Simulation summary

At the binary-encounter-Bethe (BEB) theory on G0W0 levels//ωB97X-D3(BJ) level, gaseous Ga(SH)3 (name: tris(sulfanyl)gallium) (remark: not checked against measurements) shows an electron energy at which the ionization cross section peaks of 64 eV. According to PBEsol ΔSCF on HSE06 geometries, a Ge atom (bonded to 3 Si at 2.41 to 2.43 Å; 2.1 Å from the defect's centre; 1.9 Å into the Si0.5Ge0.5 from the interface) at a Si vacancy (charge -2; 0.7 Å into the Si0.5Ge0.5 from the interface) in a stack of pseudomorphic Si$_{0.5}$Ge$_{0.5}$ layer on the Si(001) substrate (remark: atoms' shifts narrowly missed their lab check; one small model of the interface) has a Ge 2p BE shift vs. the same atom without the defect of -1.11 eV, a Ge 2p ΔBE, initial-state part (with defect minus without, same atom) of -1.04 eV and a final-state term of ΔE$_B$(Ge 2p) relative to the same atom in the defect-free model of -0.07 eV. At the rev-vdW-DF2 level, SiCl$_2$F$_2$(a) → SiCl$_2$F(a) + F(a) on CoSi$_2$(110)-Co/Si (remark: not checked against measurements) shows a reaction energy relative to isolated adsorbed species, without coadsorbate interactions of -0.55 eV. According to optB88-vdW//rev-vdW-DF2, SiH4 adsorbed on Ru/Si-terminated CsCl-type RuSi(110) precovered with 6.2 CO per nm² (0.97 nm² cell) (remark: the same calculation in rev-vdW-DF2 missed its lab check on clean surfaces; it may split as it lands; an adsorbed state may be short-lived) has a change in adsorption energy relative to the clean surface (positive = weaker binding) of 0.60 eV. At the RPBE//rev-vdW-DF2 level, the reaction Ir(EtCp)(chd)(g) + 39/2 O3(g) → Ir(s) + C6H6(g) + 7 CO2(g) + 39/2 O2(g) + 11/2 H2O(g) (chd: 1,3-cyclohexadiene) (remark: this method missed its lab check, putting depositions too far uphill) shows a reaction energy without zero-point or thermal corrections of -69.64 eV, a Gibbs free energy of reaction at 200 °C and 1 bar partial pressure of each gas of -78.08 eV, a Gibbs free energy of reaction at 300 °C and 1 bar partial pressure of each gas of -79.90 eV and a Gibbs free energy of reaction at 400 °C and 1 bar partial pressure of each gas of -81.68 eV. According to PBEsol on r2SCAN+rVV10 geometries, an unsupported 8-cation-layer (011) slab cleaved from ferroelectric o-ZrO$_2$ (Pca21) (polar axis c, with 1 × (O replaced by NH) on each face per 38 Å² cell) (remark: not checked against measurements; it may have no barrier to the lower form; sensitive to the arrangement of H; only metastable) has a vacuum level (VL) offset of the +P face with respect to the −P face of -0.98 eV. According to DFT-r2SCAN, an In atom (bonded to 5 O; 3.99 Å from the defect) at an O vacancy with one H 3.8 Å away (charge -1; as H on metal; the missing O was bonded to 3 In and 1 Zn; the metals nearest to the vacant site are Zn at 1.8 Å, In at 1.8 Å, In at 2.2 Å, Zn at 2.9 Å and In at 3.2 Å) in indium zinc oxide (amorphous, 2 In per 1 Zn) (remark: not checked against measurements; a learned potential made the glass; it may ionize in a larger cell; metals trap two of the electrons, and in HSE06 such forms are almost never as stable as charge +1; without the cell's charged background, about 0.2 eV higher per unit of positive charge; with the core hole its sign may differ) has an initial-state chemical shift of the In 1s binding energy from its mean in the defect-free film of -0.16 eV and an In 1s binding energy shift in the initial-state approximation, relative to the same atom without the defect of 0.09 eV. At the rev-vdW-DF2 on r2SCAN+rVV10 geometries level, one Ar atom in non-crystalline LaAlO$_3$ (remark: not checked against measurements; a learned potential made the glass; in some cells one of the path's saddles is unconfirmed, so the barrier may be too low) shows a gas permeation barrier, taken as the maximum insertion energy along the easiest path through the glass with respect to the free gas (median of 5 supercells) of 3.21 eV. At the DFT-PBEsol level, the band of the Al-O stretch of O bonded to Al, Ga and In (mixed with the In-O stretch of O bonded to Al, Ga and In; one mode per cell) at the reacting site before the step O-AlMe(OiPr)* + H2O → O-Al(OH)(OiPr)* + CH4 (earlier: AlMe2(OiPr) monomer binds at O-H and loses Me as CH4) on amorphous InGaZnO$_4$ surface with 6.9 OH groups per nm² (1.2 nm² cell) (remark: not checked against measurements; one small patch, and a learned potential made the glass) shows an absolute IR intensity A per cell (E-field perpendicular to the surface) of 19 km/mol. According to r2SCAN+rVV10, polar orthorhombic (Pca21) HfO$_2$ with Y on 12.5% of the cation sites and compensating vacancies on 3.12% of the O sites ((001) film at -2% biaxial strain, one quasi-random Hf28Y4O62 cell, uniform polarization reversal with the polar and spacer layers swapping roles) (remark: includes an atom's hop to another site) has an average displacement of the anions with respect to the cations of 0.480 Å and an effective charge per anion over the polarization reversal path of -2.05 e. According to transition-state theory on RPBE with PBEsol's prefactor, Ni_1 on Rh(111) (remark: the same calculation in r2SCAN+rVV10 missed its lab check on barriers; only a scale, as the barrier is under 3 kT) has a single-path hopping rate in the most favorable direction at 400 °C of 2.1e+11 s⁻¹. At the DFT-r2SCAN level, a defect pair of an aluminum-for-lanthanum substitution and the hydrogen interstitial (Al$_{La}$–H$_{i}$) in hexagonal La$_2$O$_3$ (charge -1, Cs symmetry, atom: the defect's Al, with 4 O as neighbours) shows an Einstein frequency along the stiffest axis (all other atoms fixed) of 519 cm^-1, a single-atom vibrational frequency along the axis of intermediate stiffness with all other atoms frozen of 515 cm^-1 and an Einstein wavenumber along the softest principal axis (all other atoms fixed) of 445 cm^-1. At the ωB97X-D3(BJ) level, gaseous SeH(OSiMe3) (name: hydrido(trimethylsiloxo)selenium) shows a zero-point vibrational energy of 3.369 eV. At the r2SCAN on HSE06 geometries level, a defect pair of substitutional germanium and substitutional magnesium (Ge$_{C}$–Mg$_{C}$) in diamond (C) (charge -1, spin 1/2, about Cs symmetry, nucleus: C with 4 C at 1.55 to 1.58 Å, 2.56 Å from the atom with the most spin, mean of 2 alike) shows an integrated spin magnetization in the atom's Voronoi volume of 0.013 electrons. According to DFT-HSE06, As on Ga's site near the interface of Al2O3 on In0.5Ga0.5As(110) (5.0 Å into the In0.5Ga0.5As from interface 2, the lower (110) face of In0.5Ga0.5As against Al2O3, at a site bonded to 4 As) (remark: one site in one model; this method missed its lab check) has a vertical charge transition level above the In$_{0.5}$Ga$_{0.5}$As VBM (charge +1 → 0) of 0.57 eV, a reorganization energy in the final charge state, q = +1 → 0 of 0.16 eV, a vertical charge transition level above the In$_{0.5}$Ga$_{0.5}$As VBM (charge 0 → +1) of 0.25 eV, a reorganization energy in the final charge state, q = 0 → +1 of 0.16 eV and a ΔQ between the relaxed geometries of charge states +1 and 0 of 2.9 amu^½ Å. At the DFT-r2SCAN level, Ru [Fm-3m] (in tension along [210], other stresses relaxed) (remark: past the first instability in r2SCAN) shows a Cauchy stress at 20% tensile strain of 36.7 GPa. At the r2SCAN+rVV10//rev-vdW-DF2 level, the reaction Ni(CH2CHCH2)(Cp)* → Ni(CH2CCH2)(Cp)* + H* on Si-terminated NiSi2(111) precovered with 5.2 H per nm² (1.15 nm² cell) (remark: the same calculation in rev-vdW-DF2 missed its lab check on clean surfaces' barriers; the saddle is mainly another motion than the bond's breaking; the clean surface's value is doubtful) shows a ΔE$_{TS}$ relative to the clean surface (gas-phase reference for both) of 0.59 eV. At the DFT-r2SCAN level, interstitial Ru in ZrSi2 [Cmcm] shows a partial charge on ruthenium from Bader analysis of -2.01 e, a local magnetic moment on Ru of 0 μB, a V$_{rel}$ of 17.1 Å^3, a minimum Ru-Si distance of 2.29 Å and a minimum Ru-Zr distance of 2.95 Å. According to rev-vdW-DF2, Ti(cyclo[CCHCHCHCHCH]) adsorbed on Si/Ti-terminated C54-TiSi2(131) (axes a < b < c) has a shortest interfacial Ti–Si bond, adsorbate Ti to surface Si of 2.48 Å, a shortest bond from adsorbate Ti to surface Ti of 2.81 Å, a shortest interfacial C–Si bond, adsorbate C to surface Si of 1.91 Å, a shortest interfacial C–Ti bond, adsorbate C to surface Ti of 2.25 Å, a shortest interfacial H–Ti bond, adsorbate H to surface Ti of 2.12 Å and a d$_{max}$(Ti-C) within the adsorbate of 2.35 Å. At the rev-vdW-DF2 level, AlH(CH$_3$)$_2$* → Al(CH$_3$)$_2$* + H* on Al/Rh-terminated RhAl(110) with 7.9 preadsorbed CH$_3$ per nm² (1.01 nm² cell) (remark: this method missed its lab check on clean surfaces' barriers; the surface itself rearranges; the layer rearranges into a higher form than its reference, and a lower one may exist; it binds differently on the clean surface; the clean surface's value is doubtful) shows a ΔE$_{TS}$ relative to the clean surface (gas-phase reference for both) of 2.17 eV. According to r2SCAN on HSE06 geometries, a defect pair of a sulfur-for-oxygen substitution and a tantalum-for-hafnium substitution (S$_{O}$–Ta$_{Hf}$) in monoclinic HfO$_2$ (charge 0, spin 1/2, on the O site with 3 Hf at a mean 2.08 Å, about C1 symmetry, nucleus: S with 1 Ta at 2.32 Å, 2 Hf at 2.38 to 2.53 Å and 1 O at 2.66 Å, part of the defect, 2.32 Å from the atom with the most spin) (remark: the sign means little, as η is near 1) has a C$_Q$(³³S) of -6.65 MHz. At the r2SCAN-D4/SMD//B3LYP-D4 with no outer waters level, the aqueous conversion of [Cu(C6H15NO3)(H2O)]²⁺ (trigonal bipyramidal, doublet, ligand bound by 3 alcohol OH and 1 amine N, protonated at coordinated alcohol O ×3) to [Cu(C6H15NO3)(H2O)2]²⁺ (octahedral, doublet, ligand bound by 3 alcohol OH and 1 amine N, protonated at coordinated alcohol O ×3) (balanced by liquid water; ligand, in any protonation state: triethanolamine) (remark: not checked against measurements; a structure keeps a stray imaginary mode) shows a standard Gibbs free energy change at 25 °C of 2.0 kJ/mol. According to PBEsol on r2SCAN geometries, a sodium-for-ruthenium substitution (Na$_{Ru}$) in RuTi [Pm$\bar{3}$m] (remark: not checked against measurements) has a solution energy of Na relative to bulk Na and bulk Ru of 4.12 eV. At the r2SCAN+rVV10 level, the reaction Br* + H* → HBr(g) (recombinative desorption) at two neighbouring top atoms (Ge-Br and Sn-H) on otherwise hydrogen-covered germanium (111) surface (1.25 nm² cell) (remark: not checked against measurements) shows a ΔE$_{rxn}$ (separated products) of 2.16 eV. According to RPBE//r2SCAN+rVV10, the reaction O-H* + SiMe(NMe2)3 → O-SiMe(NMe2)2* + HNMe2 (first ligand exchange) on α-cristobalite SiO$_2$(101) with a single-silanol density of 4.9 nm⁻² (1.63 nm² cell) (remark: not checked against measurements) has an initial-state adsorption energy ΔE$_{ads}$ (negative if energetically favourable) of 0.14 eV, a reaction energy after byproduct desorption, relative to the separated reactants of -0.63 eV, a ΔE from infinitely separated reactants to infinitely separated products for the best of the sites tested of -0.75 eV, a reaction energy ΔE$_r$ before product desorption, referenced to the separated reactants of -0.42 eV and an E$_{des}$ of the gas-phase product of -0.21 eV. According to DD-PBE0 on HSE06 geometries, F on N's site next to Mg on Ga's site in wurtzite GaN [P63mc] (charge 0, spin 1/2, about C1 symmetry, nucleus: Mg with 1 F at 1.99 Å and 3 N at 2.01 to 2.02 Å, part of the defect, 3.32 Å from the atom with the most spin) (remark: this charge is never the stable one) has a magnesium-25 quadrupole coupling constant eQV_zz/h of 15.5 MHz and an integrated spin magnetization in the atom's Voronoi volume of 0.030 electrons. At the optB88-vdW//rev-vdW-DF2 level, the surface reaction MoOF$_4$_ads → MoOF$_3$_ads + F_ads on Mo(110) with 23.2 × 10¹⁴ cm⁻² of preadsorbed B (1.12 nm² cell) (remark: the same calculation in rev-vdW-DF2 missed its lab check on clean surfaces' barriers; DFT didn't follow the whole path; it binds differently on the clean surface) shows a ΔE$_{TS}$ relative to the clean surface (gas-phase reference for both) of 2.99 eV. According to r2SCAN + T-matrix and Boltzmann transport, a potassium-for-carbon substitution (K$_{C}$) in 4H-SiC (4H polytype, hexagonal (h) C site, charge +1, 2 unpaired electrons, no free-carrier scattering, 1e20 defects/cm³, averaged over directions) (remark: this method missed its lab check on dopants that give free carriers; the defect's scattering is probably a little low; leaves out scattering by the defect's spin or reorientation) has a phonon thermal conductivity at 300 K with defect-induced force-constant changes but no mass difference of 192 W/mK. At the harmonic transition-state theory on optB88-vdW//rev-vdW-DF2 level, the reaction SiN(CH3)2* → N(CH3)2* + Si* on Mo/Si-terminated tetragonal MoSi2(110) (remark: the same calculation in rev-vdW-DF2 missed its lab check on barriers) shows a log10 of the forward rate coefficient in s⁻¹ at 200 °C of 7.4, a log10 of the forward rate coefficient in s⁻¹ at 300 °C of 8.4, a log10 of the forward rate coefficient in s⁻¹ at 400 °C of 9.1 and a log10 of the site-normalized backward rate constant in s⁻¹ at unit coverages, 300 °C of 6.7. According to PBE0-D3(BJ)//ωB97X-D3(BJ), the gas-phase dissociative electron attachment e⁻ + Hf(NMe2)3(O2CH) → Hf(NMe2)2(O2CH) + NMe2⁻ (remark: not checked against measurements) has a 0 K thermochemical threshold energy of 3.65 eV. At the HSE06 on r2SCAN geometries level, Si on Ga's site at the P core of the perfect 60° dislocation in GaP [F$\bar{4}$3m] (Burgers vector 1/2⟨110⟩, line along ⟨110⟩, glide plane (111), core structure: glide set, with a 5/7 ring and a single period, one defect per 15.4 Å of line) (remark: the same calculation in r2SCAN missed its lab check in Si; includes the potential of a charged line, which depends on the cell) shows a defect–dislocation binding energy for q = +1, positive for attraction of 0.64 eV. At the r2SCAN+rVV10 level, a shorted capacitor of polar (Pca21) Hf0.5Zr0.5O2 (001) between O-ended RuO2(100) electrodes (8 cation planes thick, ordered alloy, rutile RuO2 strained to fit the film, abrupt single-domain model, polarization counted from cubic fluorite, with 1 O added for each outermost cation at its top interface, polarized away from the top interface) (remark: not checked against measurements; sensitive to spin; sensitive to spin in the reference capacitor; the reference film became distorted at an interface) shows a top-interface n-type SBH change from its stoichiometric value of 0.21 eV.